r²SCAN run on Ga2O3 in the amorphous state, Ga atom (bonded to 4 O and 1 H; to 5 O without the defect; 1.81 Å from the defect) at an O vacancy holding one H (charge +1; as H on metal; the missing O was bonded to 3 Ga; nearest metals Ga at 1.7 Å, Ga at 1.9 Å, Ga at 2.3 Å, Ga at 3.0 Å and Ga at 3.7 Å) (remark: not checked against measurements; a learned potential made the glass; without the cell's charged background, about 0.2 eV higher per unit of positive charge; with the core hole its sign may differ) finished: initial-state Ga 1s core-level binding energy shift relative to the Ga average in the defect-free film = 0.40 eV, defect-induced initial-state shift in the Ga 1s binding energy of the same atom = 0.68 eV
r²SCAN run on amorphous In-Ga-Zn oxide (In:Ga:Zn = 1:4:1), Ga atom (bonded to 4 O; 3.01 Å from the defect) at an O vacancy holding one H (charge -1; as H on metal; the missing O was bonded to 1 In, 1 Ga and 2 Zn; nearest metals Zn at 1.9 Å, Zn at 2.0 Å, Ga at 2.2 Å, In at 2.2 Å and Ga at 3.4 Å) (remark: not checked against measurements; a learned potential made the glass; metals trap two of the electrons, and in HSE06 such forms are almost never as stable as charge +1; includes a lasting rearrangement of the glass; without the cell's charged background, about 0.2 eV higher per unit of positive charge; with the core hole its sign may differ) finished: initial-state Ga 1s core-level binding energy shift relative to the Ga average in the defect-free film = 0.10 eV, defect-induced initial-state shift in the Ga 1s binding energy of the same atom = 0.12 eV
r²SCAN run on amorphous oxide of Ga and Zn in the atomic ratio 2:1, Ga atom (bonded to 4 O; 3.58 Å from the defect) at an O vacancy holding one H (charge +1; as H on metal; the missing O was bonded to 3 Ga; nearest metals Ga at 1.8 Å, Ga at 1.9 Å, Ga at 2.8 Å, Ga at 3.5 Å and Ga at 3.7 Å) (remark: not checked against measurements; a learned potential made the glass; includes a lasting rearrangement of the glass; without the cell's charged background, about 0.2 eV higher per unit of positive charge; with the core hole its sign may differ) finished: initial-state Ga 1s core-level binding energy shift relative to the Ga average in the defect-free film = -0.12 eV, defect-induced initial-state shift in the Ga 1s binding energy of the same atom = -0.06 eV
r²SCAN run on amorphous In-Ga oxide (In:Ga = 1:2), Ga atom (bonded to 4 O; 3.09 Å from the defect) at an O vacancy holding one H (charge -1; as H on metal; the missing O was bonded to 3 Ga; nearest metals Ga at 1.6 Å, In at 2.2 Å, Ga at 2.3 Å, Ga at 2.9 Å and Ga at 3.4 Å) (remark: not checked against measurements; a learned potential made the glass; metals trap two of the electrons, and in HSE06 such forms are almost never as stable as charge +1; without the cell's charged background, about 0.2 eV higher per unit of positive charge; with the core hole its sign may differ) finished: initial-state Ga 1s core-level binding energy shift relative to the Ga average in the defect-free film = -0.37 eV, defect-induced initial-state shift in the Ga 1s binding energy of the same atom = -0.19 eV
r²SCAN run on amorphous oxide with a metal composition of In:Ga:Zn = 2:3:1, Ga atom (bonded to 5 O; 3.25 Å from the defect) at interstitial H (charge -1; as H on metal; nearest metals In at 1.9 Å, In at 2.0 Å, Ga at 3.0 Å, Ga at 3.2 Å and In at 3.4 Å) (remark: not checked against measurements; a learned potential made the glass; the structure isn't a minimum in HSE06; usually not the lowest form at this charge; without the cell's charged background, about 0.2 eV higher per unit of positive charge; with the core hole its sign may differ) finished: initial-state Ga 1s core-level binding energy shift relative to the Ga average in the defect-free film = -0.30 eV, defect-induced initial-state shift in the Ga 1s binding energy of the same atom = -0.32 eV
r²SCAN run on amorphous oxide of In and Ga in the atomic ratio 1:5, Ga atom (bonded to 5 O; 3.92 Å from the defect) at an O vacancy holding one H (charge -1; as H on metal; the missing O was bonded to 1 In and 2 Ga; nearest metals Ga at 1.4 Å, Ga at 1.6 Å, In at 2.4 Å, Ga at 2.8 Å and Ga at 3.4 Å) (remark: not checked against measurements; a learned potential made the glass; metals trap two of the electrons, and in HSE06 such forms are almost never as stable as charge +1; without the cell's charged background, about 0.2 eV higher per unit of positive charge; with the core hole its sign may differ) finished: initial-state Ga 1s core-level binding energy shift relative to the Ga average in the defect-free film = -0.11 eV, defect-induced initial-state shift in the Ga 1s binding energy of the same atom = -0.08 eV
r²SCAN run on amorphous oxide of Ga and Zn in the atomic ratio 5:1, Ga atom (bonded to 4 O; 3.92 Å from the defect) at an O vacancy holding two H (charge 0; as two H on metals; the missing O was bonded to 3 Ga; nearest metals Ga at 1.7 Å, Ga at 1.9 Å, Ga at 2.0 Å, Ga at 3.2 Å and Zn at 3.2 Å) (remark: not checked against measurements; a learned potential made the glass; includes a lasting rearrangement of the glass; with the core hole its sign may differ) finished: initial-state Ga 1s core-level binding energy shift relative to the Ga average in the defect-free film = -0.16 eV, defect-induced initial-state shift in the Ga 1s binding energy of the same atom = -0.14 eV